Calculated properties

When Ni on the N site (Ni_N) in TiTaN₂ (space group I4₁/amd) (atomically ordered alloy) is calculated with optB86b-vdW on r2SCAN geometries (remark: not checked against measurements), the Ni impurity formation energy, referenced to bulk Ni and N₂ is 4.50 eV.

When an interstitial O atom (Oᵢ) in Ta (space group Im3̄m) (most favorable position, O 6-fold coordinated by Ta, with respect to O in gaseous O₂) is calculated with r²SCAN (remark: this method missed its lab check on heats of solution), the E_sol (no ZPE) is -4.16 eV and the E_sol (with ZPE) is -4.13 eV.

When interstitial Cu in W (space group Pm-3n) is calculated with PBEsol on r2SCAN geometries (remark: not checked against measurements), the heat of solution of Cu from bulk copper is 5.85 eV.

When an K atom inserted into amorphous La₂Si₂O₇ (total charge +1, EF halfway between the band edges, sample mean over cells with the metal at each cell's lowest-energy site) is calculated with PBEsol on r2SCAN geometries (remark: not checked against measurements; a learned potential made the glass), the heat of solution relative to bulk K is -1.59 eV and the solution energy relative to a free potassium atom is -2.52 eV.